Computed values

Task: estimate the r2SCAN+rVV10 result for a shorted capacitor of wurtzite AlN (0001) between RhAl(110) electrodes (8 cation planes thick, CsCl-type RhAl strained to fit the film, abrupt single-domain model, polarized from bottom to top, with one N vacancy in the outermost layer at the top interface, one per 83 Å², neutral cell) (remark: not checked against measurements; the electrode is strained by up to 6.4%).
Answer: nearest Rh-to-vacancy distance (relaxed) 2.74 Å, nearest N-to-vacancy distance (relaxed) 2.99 Å and nearest Al-to-vacancy distance (relaxed) 1.67 Å